DFT results

## ordered ZnSe$_{0.25}$Te$_{0.75}$ [P4/mmm, #123]
HISS results
calculated band gap: 0.00 eV

## In$_4$NAs$_3$ [Amm2, #38]
r2SCAN results
calculated band gap: 0.00 eV

## SrPb3Se4 [Cmmm]
DD-RSH-CAM+SOC results
calculated smallest direct gap: 0.436 eV

## Sr$_4$PbS$_5$ [I4/m, #87]
mBEEF results
volume: 27.8 Å³ per atom